First-principles data

[DFT-r2SCAN] (001)-oriented O4Sc2Sr surface (Pnma): surface energy γ = 1.21 J/m^2
[DFT-r2SCAN] (110)-oriented LiSr8 surface (I4/mmm): surface energy γ = 0.34 J/m^2